{"formula": "BiCl₆MgRb", "sg": "P312", "xc": "DFT (PBEsol)", "softest optical mode frequency at q = 0 (negative if unstable) [cm^-1]": 31.78, "ε_∞ (isotropic average)": 2.973, "photon energy at which the absorption coefficient reaches 10 μm⁻¹ [eV]": 4.080, "reflectance (589 nm) [%]": 10.76, "RI at 589 nm": 1.976, "extinction coefficient at 589 nm": 0.000}
{"formula": "Co₄Sc₅Sn", "sg": "P4/mmm", "xc": "PET-OMat-S (machine-learned potential)", "softest optical mode frequency at q = 0 (negative if unstable) [cm^-1]": 49.16}
{"formula": "Au₂Yb", "sg": "P6/mmm", "xc": "DFT (PBEsol)", "softest optical mode frequency at q = 0 (negative if unstable) [cm^-1]": 43.01}
{"formula": "CrFe₄V₅", "sg": "P4/mmm", "xc": "PET-OMat-S (machine-learned potential)", "softest optical mode frequency at q = 0 (negative if unstable) [cm^-1]": 70.13}
{"formula": "CdCl₆Ge", "sg": "R-3", "xc": "SevenNet-0+D3(BJ) (machine-learned potential)", "softest optical mode frequency at q = 0 (negative if unstable) [cm^-1]": 45.02}
{"formula": "Al₅NbNiTi", "sg": "P2", "xc": "PET-OMat-S (machine-learned potential)", "softest optical mode frequency at q = 0 (negative if unstable) [cm^-1]": 93.07}
{"formula": "ordered AlSe₀.₂S₀.₈", "sg": "Immm", "xc": "DFT (PBEsol)", "softest optical mode frequency at q = 0 (negative if unstable) [cm^-1]": 92.35}
{"formula": "MgLi3", "sg": "Pm-3m", "xc": "DFT (PBEsol)", "softest optical mode frequency at q = 0 (negative if unstable) [cm^-1]": 214.9}